compound  symmetry  system  functional  remark  result
gas-phase ligand exchange Ru(Me-amd)2(CO)2 + Si2H6 → RuH(Me-amd)(CO)2 + CH3NC(CH3)N(CH3)SiH2SiH3  -  Me-amd: N,N'-dimethylacetamidinate  ωB97M-V//ωB97X-D3(BJ) (ωB97X-V for some structures)  not checked against measurements  heat of reaction ΔH at 298 K 6.2 kJ mol⁻¹; Gibbs free energy of reaction at 100 °C and 1 bar -4.6 kJ mol⁻¹; Gibbs free energy of reaction at 200 °C and 1 bar -8.3 kJ mol⁻¹; Gibbs free energy of reaction at 300 °C and 1 bar -12.2 kJ mol⁻¹; Gibbs free energy of reaction at 400 °C and 1 bar -16.2 kJ mol⁻¹
ion-pair production of O⁻ and the loosely bound complex [GeH2]⁺ from Ge(O)H2 by electron impact in the gas phase  -  -  ωB97M-V//ωB97X-D3(BJ)  not checked against measurements; unsure, as CCSD(T) disagrees  thermodynamic energy threshold E_thr at 0 K 11.67 eV
OH-terminated amorphous HfO2 (6.7 OH nm⁻²)  -  reaction AlMe2(OiPr) → AlMe(OiPr)* + Me* (AlMe2(OiPr) = isopropoxodimethylaluminium), A = 1.19 nm² per cell  rev-vdW-DF2//r2SCAN+rVV10  r2SCAN+rVV10 missed its lab check on barriers; one patch of a glass that a learned potential made  apparent activation energy relative to the separated reactants -1.45 eV
gaseous SnH2(NH2)2  -  name: diamidodihydridotin  PBE0-D3(BJ)//ωB97X-D3(BJ)  not checked against measurements  VIE 8.77 eV; adiabatic ionization potential 8.28 eV
amorphous indium gallium zinc oxide (In:Ga:Zn = 1:2:1 in atomic ratio) with interstitial hydrogen  -  -  HSE06  a learned potential made the glass; probably too shallow; leaves out levels buried in the valence band  standard deviation across sites of the occupied Kohn–Sham hydrogen level, in the -1 charge state 0.17 eV
Ir adatom on a free-standing 1H-MoSe2 monolayer with a V_Se2 column vacancy (top and bottom Se of the same column missing)  -  at the relaxed adatom position  r2SCAN+rVV10  -  QB(Ir) -0.53 e; Hirshfeld moment on Ir 0.73 Bohr magnetons; spin moment of the whole cell (N↑ − N↓) 1 Bohr magnetons; shortest Ir-Mo distance 2.50 Å
Si4O5N2/Si(001) interface  -  Si atom (bonded to 3 O at 1.62 to 1.68 Å and 1 N at 1.75 Å; 4.4 Å from the defect's centre; 2.8 Å into the amorphous Si4O5N2 from the interface) at interstitial H (charge +1; 4.9 Å into the amorphous Si4O5N2 from the interface) in a stack  HSE06 ΔSCF  atoms' shifts narrowly missed their lab check; one small model of the interface; the frozen core made Si's shifts 12% too large in test molecules; includes this model's interface dipole  binding-energy shift of the Si 2p photoemission line from its mean position in the defect-free Si interior 4.61 eV
amorphous SiO2 with 4.1 OH per nm²  -  bis(ethylcyclopentadienyl)ruthenium adsorbed on a full inhibitor layer of acetic acid (bound by AcOH + OH* → C2H3O2* + H2O; 3.4 per nm²), 1.45 nm² cell  optB88-vdW//r2SCAN+rVV10  not checked against measurements; one patch of a glass that a learned potential made; the slab has a lower form  ΔE_ads for the molecularly adsorbed state (negative = stable) -1.14 eV
the reaction SiCl(CH3)2* → Si(CH3)2* + Cl* on Mo(110)  -  -  harmonic transition-state theory on r2SCAN+rVV10//rev-vdW-DF2  the same calculation in rev-vdW-DF2 missed its lab check on barriers; no saddle was found on the path; a reactant or product has no intact minimum  common logarithm of the rate constant of the back reaction in s⁻¹ per site, at 300 °C and unit coverages 5.5
an isolated pair of neutral V and Ta atoms  -  lowest electronic state found, relative to the separate atoms  scalar-relativistic PBE0  not checked against measurements  potential energy of interaction with the atoms 0.7 Å apart 637.8 eV; potential energy of interaction with the atoms 0.8 Å apart 360.5 eV; potential energy of interaction with the atoms 0.9 Å apart 207.2 eV
sinoite (Si2N2O)  -  Co on the Si site, lowest-energy configuration for each charge state  HSE06  the supercell may bias an open shell's anisotropy; not checked against measurements  formation energy relative to the unstrained crystal at -1.5% hydrostatic volume strain, defect charge 0 83 meV; formation energy relative to the unstrained crystal at +1.5% hydrostatic volume strain, defect charge 0 -95 meV; strain-induced shift in formation energy under -2% in-plane biaxial strain on (001), charge state q = 0 153 meV; strain-induced shift in formation energy under +2% in-plane biaxial strain on (001), charge state q = 0 -262 meV; change in defect formation energy at -1% strain under uniaxial stress along [100], charge state 0 47 meV; change in defect formation energy at +1% strain under uniaxial stress along [100], charge state 0 -55 meV
gas-phase dissociative ionization e⁻ + GaMe2(dmp) → GaMe2⁺ + dmp + 2 e⁻  -  dmp: 3-dimethylaminopropyl  B2GP-PLYP-D3(BJ)//ωB97X-D3(BJ)  not checked against measurements  thermodynamic energy threshold E_thr at 0 K 9.76 eV
rutile TiO2  P42/mnm  vacancy of O, charge 0, spin 1, about C1 symmetry, nucleus: O with 3 Ti at 1.88 to 1.98 Å, 5.8 Å from the atom with the most spin  HSE06  -  ¹⁷O isotropic hyperfine coupling constant 3.40 MHz; anisotropic part b of the ¹⁷O hyperfine interaction (A∥ = a_iso + 2b) -1.64 MHz; Voronoi spin population of the atom 0.017 electrons; spin-up minus spin-down s occupation in the atom's PAW sphere -0.001 electrons; spin-up minus spin-down p occupation in the atom's PAW sphere -0.009 electrons
the gas-phase ion-pair formation e⁻ + MeNH2 → CH2NH2⁺ + H⁻ + e⁻  -  parent molecule: methylamine  CCSD(T)//ωB97X-D3(BJ)  not checked against measurements  thermodynamic energy threshold E_thr at 0 K 9.44 eV
polar orthorhombic ZrO2 (space group 29) with cation-site Sc at 6.25% and compensating O vacancies on 1.56% of the O sublattice  -  (001) film, -3% biaxial strain, Zr30Sc2O63 SQS cell, single domain, axis 1 = long axis, axis 3 ∥ P (fluorite reference)  LDA  not checked against measurements  elastic stiffness constant C11 447 GPa; elastic stiffness constant C22 390 GPa; elastic stiffness constant C33 434 GPa; elastic stiffness constant C23 168 GPa; elastic stiffness constant C13 157 GPa; elastic stiffness constant C12 236 GPa
a-InGaZnO (In:Ga:Zn = 5:1:6)  -  O atom (bonded to 1 In, 1 Ga and 2 Zn; 3.50 Å from the defect) at an O vacancy (charge +2; the missing O was bonded to 2 In and 2 Zn; nearest metals In at 2.2 Å, Zn at 2.2 Å, Zn at 2.2 Å, In at 2.3 Å and Zn at 3.6 Å)  r2SCAN  not checked against measurements; a learned potential made the glass; includes a lasting rearrangement of the glass; without the cell's charged background, about 0.2 eV higher per unit of positive charge; with the core hole its sign may differ  initial-state O 1s binding energy relative to the average for oxygen in the defect-free film 0.41 eV; defect-induced initial-state shift in the O 1s binding energy of the same atom -0.13 eV
AlMe2Cl adsorbed on bare Si0.5Ge0.5(100), with buckled dimers (p(2×2))  -  coverage 0.82 per nm², reacted: split into AlCH3Cl (on Ge and Si) and CH3 (on Si), 1 Al-C bond opened  RPBE-D3//r2SCAN+rVV10  the same calculation in r2SCAN+rVV10 missed its lab check; one random arrangement of the alloy; counts from the monomer, though the vapour can be largely dimers; other products may be lower  E_ads for reactive adsorption from the gas phase (negative if exothermic) -1.87 eV
CCHC(C)CHCCHC adsorbed on Ru(10-11)  -  -  rev-vdW-DF2  -  closest C(ads)–Ru(surf) contact 2.01 Å; longest C-C bond length in the adsorbate 1.49 Å
CO adsorbed on Rh(111) with an I precoverage of 4.0 nm⁻²  -  in-plane cell area 1.01 nm²  rev-vdW-DF2  this method missed its lab check on clean surfaces  surface binding energy of the adsorbate, Eb (negative if bound) -1.95 eV; change in adsorption energy relative to the clean surface (positive = weaker binding) 0.15 eV
gaseous SeO2Br  -  name: bromodioxoselenium  ωB97M-V//ωB97X-D3(BJ)  spin-contaminated  O 2p character of the vertically ionized orbital 57 %; Br 4p character of the vertically ionized orbital 21 %; Se 4p character of the vertically ionized orbital 10 %; Se 4s character of the vertically ionized orbital 9 %; r_rms of the orbital vacated on vertical ionisation 1.8 Å
Σ17 (530)[001] symmetric tilt grain boundary in bcc Ta  -  -  PBEsol + Landauer transport  the same calculation in r2SCAN missed its lab check  areal resistance 0.612 fΩ m²; mean electron reflection probability 52.1 %; Landauer conductance per unit area 0.8511 ×10¹⁵ S/m²
one Sn atom on free-standing monolayer 1H-WSe2 with two neighbouring Se vacancies in the upper face  -  -  r2SCAN+rVV10  this method missed its lab check  E_ads at the most favorable site, referenced to the isolated atom, positive for binding 3.28 eV; ETS − E_free atom for penetration through the sheet 1.74 eV; most favourable site energy per Sn atom relative to bulk Sn 0.12 eV; energy at the through-sheet saddle point with respect to bulk tin 5.13 eV; ΔE_min (ref. adatom on pristine sheet) -2.29 eV; energy change from an adatom on the pristine sheet to the transition state for crossing the sheet 2.72 eV
pair of neutral Cr and Zr atoms in vacuum  -  screened-to-unscreened ratio of the internuclear potential, for the lowest state found  scalar-relativistic r2SCAN  not checked against measurements  Coulomb screening function at an internuclear distance of 0.6 Å 0.0392; Coulomb screening function at an internuclear distance of 0.7 Å 0.0266; Coulomb screening function at an internuclear distance of 0.8 Å 0.0173
ZrO2 (Pca2₁) doped with Ge at 3.12% of the cation sublattice  -  stress-free, Zr31GeO64 SQS supercell, one configuration  r2SCAN+rVV10  -  average Bader charge of Ge 2.50 e; average Bader charge of Zr 2.69 e; average Bader charge of O -1.34 e